Computed values

Crystal & Symmetry & Case & Method & Remark & Result \\
\hline
amorphous Ga$_{2}$O$_{3}$ (a-Ga$_{2}$O$_{3}$) & - & nearest metal to an H on metal at an O vacancy holding one H (charge -1; with two electrons trapped on metals) & LAK ΔSCF on r²SCAN geometries & not checked against measurements; a learned potential made the glass; without the cell's charged background, about 0.2 eV higher per unit of positive charge; some sites aren't minima in HSE06; some sites include a lasting rearrangement of the glass & core-level Ga 2p binding-energy shift (relative to its element's mean in the defect-free film, mean over 24 sites where that is Ga) -0.27 eV; core-level Ga 2p binding-energy shift (relative to its element's mean in the defect-free film, lowest of 24 sites where that is Ga) -0.85 eV; core-level Ga 2p binding-energy shift (relative to its element's mean in the defect-free film, highest of 24 sites where that is Ga) 0.39 eV; core-level Ga 2p binding-energy shift (relative to its element's mean in the defect-free film, mean over the 7 sites where it's bonded to 3 O and 1 H) -0.25 eV; core-level Ga 2p binding-energy shift (relative to its element's mean in the defect-free film, mean over the 16 sites where it's bonded to 4 O and 1 H) -0.26 eV \\
amorphous oxide of Ga and Zn in the atomic ratio 5:1 & - & Ga atom (neighbours O at 1.90, 1.92, 2.00 and 2.00 Å; H at 1.61 Å; nearest metal Ga at 2.93 Å; 1.61 Å from the defect) at an O vacancy with one H 2.1 Å away (charge -1; as H on metal; the missing O was bonded to 3 Ga; the metals nearest to the vacant site are Ga at 1.5 Å, Ga at 1.6 Å, Ga at 2.1 Å, Ga at 3.2 Å and Zn at 3.3 Å) & LAK ΔSCF on r²SCAN geometries & not checked against measurements; a learned potential made the glass; metals trap two of the electrons; without the cell's charged background, about 0.2 eV higher per unit of positive charge & core-level Ga 2p binding-energy shift (relative to its element's mean in the defect-free film) -0.22 eV \\
amorphous In-Ga-Zn oxide (In:Ga:Zn = 2:3:1) & - & Ga atom (neighbours O at 1.83, 1.90, 1.90, 1.98 and 2.02 Å; nearest metal Ga at 2.77 Å; 2.55 Å from the defect) at interstitial H (charge +1; as a hydroxyl; nearest metals Ga at 2.5 Å, Ga at 2.6 Å, Ga at 2.6 Å, Zn at 2.7 Å and In at 2.8 Å) & LAK ΔSCF on r²SCAN geometries & not checked against measurements; a learned potential made the glass; without the cell's charged background, about 0.2 eV higher per unit of positive charge & core-level Ga 2p binding-energy shift (relative to its element's mean in the defect-free film) -0.18 eV \\
amorphous oxide of Ga and Zn in the atomic ratio 1:2 & - & Ga atom (neighbours O at 1.81, 1.84, 1.84 and 1.89 Å; nearest metal Zn at 2.74 Å), defect-free, melt-quenched sample 4 & HSE06 ΔSCF on r²SCAN geometries & not checked against measurements; a learned potential made the glass & core-level Ga 2p binding-energy shift (relative to its element's mean in the defect-free film) -0.12 eV \\
amorphous mixed oxide of indium, gallium and zinc in the atomic proportions 1:3:2 & - & Ga atom (neighbours O at 1.80, 1.85, 1.85 and 1.91 Å; nearest metal Zn at 2.85 Å; 2.08 Å from the defect) at an O vacancy (charge +2; the missing O was bonded to 3 Ga and 1 Zn; nearest metals Ga at 2.1 Å, Ga at 2.3 Å, Ga at 2.3 Å, Zn at 2.4 Å and Ga at 3.0 Å) & r²SCAN ΔSCF & not checked against measurements; a learned potential made the glass; without the cell's charged background, about 0.2 eV higher per unit of positive charge & core-level Ga 2p binding-energy shift (relative to its element's mean in the defect-free film) 0.68 eV \\
amorphous mixed oxide of indium, gallium and zinc in the atomic proportions 2:1:3 & - & Ga atom (neighbours O at 1.87, 1.93, 1.95, 1.96 and 1.98 Å; nearest metal Zn at 2.87 Å), defect-free, melt-quenched sample 3 & LAK ΔSCF on r²SCAN geometries & not checked against measurements; a learned potential made the glass & core-level Ga 2p binding-energy shift (relative to its element's mean in the defect-free film) -0.20 eV \\
zinc-blende GaP & F-43m & S on P's site next to interstitial H, charge 0, atom: Ga with 1 H at 1.62 Å and 3 P at 2.33 Å, 1.6 Å from the defect & r²SCAN ΔSCF & such values missed their lab check, which had only other elements; one k-point can split like atoms by about 0.3 eV & core-level Ga 2p binding-energy shift (relative to the perfect crystal) -0.42 eV; initial-state part of the Ga 2p shift (relative to the perfect crystal) -0.39 eV; final-state (screening) part of the Ga 2p shift (relative to the perfect crystal) -0.03 eV \\
amorphous In-Ga oxide (In:Ga = 3:1) & - & Ga atom (neighbours O at 1.82, 1.88 and 1.94 Å; H at 1.55 Å; nearest metal In at 2.75 Å; 1.55 Å from the defect) at interstitial H (charge -1; as H on metal; nearest metals Ga at 1.6 Å, In at 2.3 Å, In at 3.0 Å, Ga at 3.4 Å and In at 3.5 Å) & r²SCAN ΔSCF & not checked against measurements; a learned potential made the glass; usually not the lowest form at this charge; includes a lasting rearrangement of the glass; without the cell's charged background, about 0.2 eV higher per unit of positive charge & core-level Ga 2p binding-energy shift (relative to its element's mean in the defect-free film) -0.21 eV \\